Computed values

chlorine-terminated germanium (100) in the 2×1 reconstruction (one Cl at each end of every dimer), recoil ejection of Ge from the surface, kick along the outward normal to the Ge atom, which has 4 Ge-Ge bonds to the surface and lies 3.28 Å below the highest atom, 1.28 nm² cell at 0 K, one trajectory after a recoil of 10.42 eV / r2SCAN molecular dynamics / net upward shift of the germanium atom 283.16 fs into the trajectory 6.50 Å